Computed values

| formula | space group | case | method | remark | result |
|---|---|---|---|---|---|
| Pd2NCl | P42 | - | PET-MAD-S 1.6 (machine-learned potential) | - | lowest optical phonon at the zone centre (negative if imaginary) 25.87 cm⁻¹ |
| zinc-blende aluminum phosphide | - | under +3.38% shear between [110] and [001] | GGA-PBE | - | lowest optical phonon at the zone centre (negative if imaginary) 428.3 cm⁻¹ |
| As3RbZn4 | P4/mmm, No. 123 | biaxial ε∥ = -1.5%, (001) plane | r²SCAN | doubtful: the k-mesh, or the interpolation on it, may be too coarse | lowest optical phonon at the zone centre (negative if imaginary) 28.16 cm⁻¹ |
| HfN8Si5 | I-4, No. 82 | - | PET-OMat-S+D3(BJ) (machine-learned potential) | - | lowest optical phonon at the zone centre (negative if imaginary) 68.38 cm⁻¹ |
| Cd3Se2Te2Zn | P3m1, No. 156 | -3% strain applied along the [0001] axis | SevenNet-0 (machine-learned potential) | - | lowest optical phonon at the zone centre (negative if imaginary) 22.97 cm⁻¹ |
| zirconium nitride | P6_3/mmc, No. 194 | biaxial ε∥ = -1.5%, (0001) plane | WC | - | lowest optical phonon at the zone centre (negative if imaginary) 186.7 cm⁻¹ |
| CdFH | F-43m, No. 216 | - | GGA-PBE | doubtful | lowest optical phonon at the zone centre (negative if imaginary) 193.9 cm⁻¹ |
| zinc-blende BP | F-43m | -3% uniaxial strain along [110], other dimensions held | CHGNet 0.3.0 (machine-learned potential) | - | lowest optical phonon at the zone centre (negative if imaginary) 553.3 cm⁻¹ |
| MoS2Se2W | - | 2D form | GGA-PBE | - | lowest optical phonon at the zone centre (negative if imaginary) 113.6 cm⁻¹ |
| B4N3P | P-6m2, No. 187 | - | GFN1-xTB (tight binding) | doubtful: it relaxed to a cell whose proportions differ from the given one's by over 8% | lowest optical phonon at the zone centre (negative if imaginary) -734.3 cm⁻¹ |
| lithium niobite (LiNbO2) | - | biaxial ε∥ = -0.5%, (11-20) plane | GGA-PBEsol | - | lowest optical phonon at the zone centre (negative if imaginary) 72.45 cm⁻¹; mean electronic relative permittivity 8.553; long-wavelength refractive index (mean over directions) 2.925 |
| N2S2SiV2 | P-6m2, No. 187 | biaxial ε∥ = -2.4%, (0001) plane | GGA-PBEsol | - | lowest optical phonon at the zone centre (negative if imaginary) 139.0 cm⁻¹ |